Computed values

Within PBEsol with a finer k-mesh on r2SCAN+rVV10 geometries, an orthorhombic (Pca2_1) Hf0.5Zr0.5O2(001) ferroelectric capacitor with O-terminated RuO2(100) electrodes at zero bias (8 cation planes thick, ordered alloy, rutile RuO2 strained to fit the film, abrupt single-domain model, polarization counted from cubic fluorite, with 1 O added for each outermost cation at its top interface, polarized away from the top interface) (remark: not checked against measurements; an energy is sensitive to spin; the reference film became distorted at an interface; includes any change in the interface's reconstruction) is found to have an excess-oxygen formation energy at the initially stoichiometric interface (uncorrected, chemical potential set by O2 at 0 K) of 0.51 eV per O added.